initially adsorbate-free Al(111) slab with Cl added at an areal density of 10.9 nm⁻², recoil ejection of AlCl2 from the surface, 0.83 nm² cell, 0 K, initial velocity along the outward normal given to the whole AlCl₂ unit, which is anchored by 2 Al-Cl bonds and whose Al sits 1.96 Å below the top atom | r2SCAN molecular dynamics (remark: not checked against measurements) | outward E_kin of AlCl₃ after escape (estimate for 3.154 eV recoil): 0.01 eV | outward E_kin of AlCl₃ after escape (estimate for 3.361 eV recoil): 0.10 eV | outward E_kin of AlCl₃ after escape (estimate for 3.819 eV recoil): 0.23 eV | outward E_kin of AlCl₃ after escape (estimate for 4.208 eV recoil): 0.39 eV | outward E_kin of AlCl₃ after escape (estimate for 5.379 eV recoil): 1.45 eV